Computed values

harmonic transition-state theory on rev-vdW-DF2 predicts that the reaction HCOOH* → HCO* + OH* on Ru(10-15) precovered with 1.2 dmbd per nm² (1.69 nm² cell, dmbd: 2,3-dimethylbutadiene) (remark: this method missed its lab check on clean surfaces' barriers) has a log10 of the backward rate constant in s⁻¹ (300 °C, per site at unit coverages) of -0.9.
HSE06 gives the F–Si complex (F_C–Si_C) in 4H-silicon carbide (global-minimum configuration found for each charge state) (remark: not checked against measurements) a change in formation energy at a hydrostatic volume change of -1.5% (charge 0) of 441 meV, a change in formation energy at a hydrostatic volume change of +1.5% (charge 0) of -438 meV, a change in formation energy at -2% biaxial strain in the (001) plane (charge 0) of 552 meV, a change in formation energy at -1% strain under uniaxial stress along [100] in the most favourable orientation (charge 0) of -20 meV and a change in formation energy at +1% strain under uniaxial stress along [100] in the most favourable orientation (charge 0) of -212 meV.